Simulation summary

Within SCAN, KLaSi4 in Pmmm is found to have a density of states within about 0.2 eV of the Fermi level of 0.305 states/eV per atom.